According to DFT (PBEsol), Ag_In in indium monotelluride-II (1-in-16 replacement) has a near-Fermi-level density of states (DOS, window half-width ≈ 0.4 eV) of 0.385 states/eV per atom.
According to r2SCAN meta-GGA, Sr substituting for K in KCdN3O6 [R3] (1 in 4) has a total magnetization of the cell of 1 μ_B and a highest spin moment of any atom of 0.078 μ_B.